First-principles data

SrTa$_{2}$O$_{6}$ (P-31m) by r2SCAN meta-GGA -> formation energy per atom -3.26 eV per atom
BaLa$_{3}$Fe$_{4}$O$_{12}$ (R32) by r2SCAN+U -> formation energy per atom -2.67 eV per atom
MgHg(SeO$_{3}$)$_{2}$ (P2$_{1}$/c) by r2SCAN meta-GGA -> formation energy per atom -1.24 eV per atom
Mg$_{2}$ScOsO$_{6}$ (R3) by r2SCAN meta-GGA -> formation energy per atom -2.54 eV per atom
Pr$_{7}$Ir$_{2}$Sb$_{2}$P$_{4}$ (P-3m1) by r2SCAN meta-GGA -> formation energy per atom -1.42 eV per atom
Li$_{5}$Cu$_{2}$C$_{12}$ (P-6m2) by DFT (PBE) -> formation energy per atom 0.03 eV per atom
perovskite SmMnO$_{3}$ by r2SCAN+U -> formation energy per atom -3.01 eV per atom
SrLaCrO4 (I4mm) by r2SCAN meta-GGA -> formation energy per atom -3.15 eV per atom
Ba2TaO3(BO3) (Cmc21) by r2SCAN meta-GGA -> formation energy per atom -3.14 eV per atom
Ni$_{2}$MnO$_{4}$ (C2/m) by r2SCAN+U -> formation energy per atom -1.41 eV per atom
KNa$_{2}$CrO$_{4}$ (I-42m) by r2SCAN+U -> formation energy per atom -1.98 eV per atom
Cs$_{2}$ThCl$_{6}$ (Fm-3m) by r2SCAN meta-GGA -> formation energy per atom -2.48 eV per atom [expt.: Cs2ThCl6 (P-3m1): formation enthalpy = -508.7 kcal/mol (298 K, solution calorimetry)]